Computed values

ZnO, (S_{O} + S_{O}) complex, charge +2 by r²SCAN -> Zn Bader charge (one atom, 2.1 Å from the defect center) 1.14 e, mean Bader charge per atom for 4 Zn atoms lying 2.8 Å from the defect center 1.21 e, mean Bader charge per atom for 2 O atoms lying 3.0 Å from the defect center -1.26 e, mean Bader charge per atom for 2 O atoms lying 3.1 Å from the defect center -1.25 e, mean Bader charge per atom for 2 O atoms lying 3.6 Å from the defect center -1.26 e, O Bader charge (one atom, 3.7 Å from the defect center) -1.26 e
bare amorphous InGaZnO4, surface Zn atom (bonded to 4 O; 1.7 Å below the adsorbate-free surface's top heavy atom) beside reacted ZnEt2 (split into C2H5Zn (on O) and C2H5 (on In)), coverage 0.86 per nm² by r2SCAN on r2SCAN+rVV10 geometries (remark: one small patch, and a learned potential made the glass; other products may be lower) -> ground-state q_Bader(Zn) 1.29 e, Q_Bader of Zn (final state, incl. core-hole charge) 1.87 e